First-principles data

When the aqueous oxidation of the Ge-Si bond of Ge(SiH3)2F-SiH3 (a cluster model of SiGe) by HO2⁻ (3 further explicit waters, etchant at 1 mol/L, multistep oxidation) is calculated with r2SCAN-D4/SMD//B3LYP-D4 (remark: this method missed its lab check; the change with temperature is unreliable; ωB97M-V's barriers for Ge and SiGe are far above those from measured etch rates), the base-10 logarithm of the per-bond Eyring rate in s⁻¹ at 80 °C and an etchant concentration of 1 mol L⁻¹ is 8.5.
We ran rev-vdW-DF2 on Al(CH$_3$)$_2$Br* on Mo(321) (remark: some starts fell apart, so it may be short-lived) and found that its d(Al_ads–Mo_surf), shortest is 2.69 angstrom, its d(Br_ads–Mo_surf), shortest is 2.70 angstrom, its d(C_ads–Mo_surf), shortest is 2.67 angstrom, its d_Al–Br of the adsorbed species is 2.72 angstrom and its d$_{max}$(Al-C) within the adsorbate is 2.03 angstrom.
When SiH$_2$I⁻(g) → SiH$_2$⁻(g) + I(g) is calculated with ωB97M-V//ωB97X-D3(BJ) (remark: not checked against measurements), the 0 K dissociation energy is 3.38 eV.
When the O$_\text{i}$–O$_\text{i}$ complex in hexagonal La$_2$O$_3$ (global-minimum configuration found for each charge state) is calculated with DD-r2SCAN (remark: the pair may not be bound; not checked against measurements), the relaxation volume ΔV$_{rel}$ of the 0 charge state is 20.5 Å^3, the strain derivative of the formation energy in charge state 0 under tensile biaxial strain in the (001) plane is -169 meV/%, the minimum ∂E$_{form}$/∂ε over orientations, uniaxial tension along [100] with lateral relaxation, charge state 0 is -88 meV/% and the strain derivative of the defect formation energy for uniaxial stress along [100] (tensile strain positive), charge state 0, maximum over defect orientations is 15 meV/%.